First-principles data

We ran HISS on a (110)-oriented Ba2CdAsBi surface (space group #36) (film thickness 9.1 Å) and found that its theoretical energy band gap is 1.1 eV.
We ran HSE on a (100) slab of HfZrCoSi2 (hafnium zirconium cobalt silicide) (space group #119) (film thickness 7.6 Å) and found that its average DOS within approximately ±0.2 eV of the Fermi level is 0.393 states/eV per atom, its spin polarization around the Fermi energy is 32.22 % and its highest spin magnetic moment among all atomic sites is 1.796 μB.
We ran r²SCAN+D3(BJ)-ATM on the (010) surface of Ti5Nb (space group Amm2) (6.5 Å film) and found that its vacuum work function is 3.3 eV.
When a neutral native Fe interstitial in BaOsFeO6 (barium osmium iron oxide) (space group #149) (supercell of 27 atoms) is calculated with r²SCAN, the average DOS within approximately ±0.4 eV of the Fermi level is 0.361 states/eV per atom, the spin polarization around the Fermi energy is -40.19 %, the total spin moment m_s of the cell is 15.96 μB and the highest spin magnetic moment among all atomic sites is 3.820 μB.
We ran v2-sregTM on Mg5Rh6P (magnesium rhodium phosphide) (space group #12) and found that its average DOS within approximately ±0.4 eV of the Fermi level is 0.355 states/eV per atom.
When Ni3Ti-type Pt3Ti is calculated with WC, the average DOS within approximately ±0.4 eV of the Fermi level is 0.546 states/eV per atom.
When a (110)-oriented NbK3Se2Te2 surface (space group #42) (film thickness 20.2 Å) is calculated with HSE, the theoretical smallest valence-to-conduction band gap at the same k-point is 2.074 eV.
We ran r²SCAN+SOC on the (11-20) surface of BaYPd2Ga2 (space group P-3m1) (6.8 Å film) and found that its average DOS within approximately ±0.2 eV of the Fermi level is 0.874 states/eV per atom.
We ran r²SCAN+SOC on a neutral vacant Mo site (next to 12 Al) in Mo-Cu-Al compound Mo2CuAl9 (space group #149) (supercell size: 36 atoms, reference: pure elements) (remark: doubtful: it includes the strain energy of another functional's geometry) and found that its E_f is 3.1 eV.
When a (010) slab of BeZn2S3 (beryllium zinc sulfide) (space group #44) (film thickness 5.5 Å) is calculated with HSE, the theoretical energy band gap is 3.6 eV.
We ran MACE-MPA-0 (machine-learned potential) on the (110) surface of Ti3Au5 (space group P4/mmm) (7.2 Å film) and found that its specific surface energy is 1.1 J/m^2.
We ran r²SCAN on Lu incorporated on the In sublattice in Pd-In compound Pd3In (space group #221) (1 out of 8) and found that its substitutional energy is -1.9 eV.
We ran DFT-LDA on a two-dimensional (2D) nanosheet of HfZr2S6 (hafnium zirconium sulfide) (space group #162) (number of layers: 2) and found that its theoretical smallest valence-to-conduction band gap at the same k-point is 1.428 eV.
We ran GGA-PBEsol on a (001)-oriented TiLiSi2O6 pyroxene surface (film thickness 5.0 Å) and found that its magnetization M is 0.1 μB/atom.
We ran optB88-vdW on the Ba-Pd-Ga compound BaPd3Ga4 (space group #123) and found that its average DOS within approximately ±0.4 eV of the Fermi level is 0.450 states/eV per atom.
When a (11-20) slab of Zr-Pt-Pd-Ga compound Zr2PtPdGa2 (space group #187) (film thickness 11.2 Å) is calculated with GGA-PBEsol, the specific surface energy is 1.9 J/m^2.
We ran r²SCAN+rVV10 on a neutral Ni-on-Pt antisite (next to 12 Pt) in Pt-Ni compound Pt3Ni (space group #187) (Pt-rich case, periodic cell with 36 atoms) (remark: doubtful: it includes the strain energy of another functional's geometry) and found that its E_f is 0.0 eV.
We ran optB88-vdW on full-Heusler AlCo2Mn and found that its average DOS within approximately ±0.4 eV of the Fermi level is 0.714 states/eV per atom, its spin polarization around the Fermi energy is 69.63 % and its highest spin magnetic moment among all atomic sites is 2.619 μB.
We ran PET-MAD-S 1.6 (machine-learned potential) on Hg2Fr8AsP3 (space group #6) and found that its formation energy from the elements is -0.4 eV atom⁻¹.
We ran HSE on a (11-20) slab of Tl2MnSnCl6 (thallium manganese tin chloride) (space group #148) (film thickness 14.8 Å) (remark: not the ground state) and found that its theoretical energy band gap is 3.5 eV.
We ran r²SCAN on Ca2MgCoS4 (calcium magnesium cobalt sulfide) (space group #25) and found that its mass density is 2.959 g/cm^3, its mean nearest-neighbor separation is 2.466 Å, its average distance d_avg from Mg to the 5 nearest atoms is 2.437 Å and its average distance d_avg from Co to the 5 nearest atoms is 2.367 Å.
When a film with its surfaces parallel to the (110) planes of CdZnS2 (cadmium zinc sulfide) (~10 Å slab cut parallel to {21-30} of the hexagonal parent structure, with Se occupying the outermost S sites) is calculated with GGA-PBEsol, the CBM depth below vacuum is 4.2 eV.
When a neutral Zr vacancy (next to 3 C and 3 N) in Zr7C2N5 (space group P-1) (28-atom cell) is calculated with r²SCAN+SOC, the average DOS within approximately ±0.4 eV of the Fermi level is 0.218 states/eV per atom.
We ran GGA-PBEsol on Y incorporated on the Hf sublattice in scheelite hafnium germanate (1 out of 4) and found that its substitutional energy is 2.3 eV.